[r2SCAN] O6Pb2SnTi (space group Fm-3m, #225): volume = 12.8 Å³/atom
[r2SCAN+D3(BJ)] TaW3S8 (space group Pmm2), -1% biaxial strain in the (010) plane: a-axis length = 3.178 Å, lattice parameter b = 12.30 Å, unit cell dimension c = 5.510 Å, crystal density = 7.623 g/cm³, average distance from each atom to its closest neighbor = 2.407 Å, shortest center-to-vertex distance in the W coordination polyhedron = 2.402 Å
[PBE] D019 YAl3 (space group P63/mmc): average DOS within approximately ±0.2 eV of the Fermi level = 0.335 states/eV per atom
[LDA] Ag6InSn (space group P4/mmm, #123), +3% biaxial strain parallel to (001), zero out-of-plane strain (remark: doubtful): average DOS within approximately ±0.2 eV of the Fermi level = 0.325 states/eV per atom, elastic strain energy = 22.39 meV/atom
[PBE] Pb3Ge13 (space group P3m1), at 1 GPa: (V − V_0)/V_0 = -2.013 %
[PBEsol] Al3Ni4Pt (space group Im-3m, #229): average DOS within approximately ±0.2 eV of the Fermi level = 0.512 states/eV per atom, C11 = 195.4 GPa, C12 = 196.7 GPa, C44 = 152.7 GPa
[PBEsol] AlAs2In5P4 (space group Cm, #8): hole effective mass (harmonic mean over directions) = 0.120 m_e, Voigt–Reuss–Hill shear modulus = 32.28 GPa, Hill-averaged Young's modulus = 83.25 GPa, Hill-averaged Poisson ratio = 0.289, H_V (empirical estimate) = 4.874 GPa
[BLYP] manganese diboride (MnB2) (space group P6/mmm, #191) (remark: not the ground state): net magnetization = 0.63 μB per atom; vs experiment: saturation moment per atom 0.0833 μB (AlB2 type, bulk magnetic measurements)
[MACE-MPA-0 (machine-learned potential)] Co3NiSi8 (space group Cmmm), +1% uniaxial strain along [010]: elastic strain energy = 0.436 meV/atom, uniaxial normal stress (compression negative) = 1.059 GPa
[PBE] C2NbSi (space group P3m1, #156), -1.6% biaxial strain parallel to (0001): volume = 12.1 Å³/atom
[PBEsol] hexagonal Laves phase Cr2Ta, under an applied pressure of 20 GPa: a-axis length = 4.731 Å, unit cell dimension c = 7.793 Å, crystal density = 12.53 g/cm³, average distance from each atom to its closest neighbor = 2.479 Å, shortest center-to-vertex distance in the Cr coordination polyhedron = 2.319 Å, largest Cr–ligand distance in the first coordination shell = 2.412 Å; vs experiment: Cr2Ta (C14, P63/mmc) at ambient pressure: density 11.2 g/cm³; Cr2Ta (C14, P63/mmc) at ambient pressure: a = 4.92, c = 8.05 Å
[PBE] N3Ti2Zr (space group P-3m1, #164), constrained to the ZrV2N3 lattice: average DOS within approximately ±0.2 eV of the Fermi level = 0.351 states/eV per atom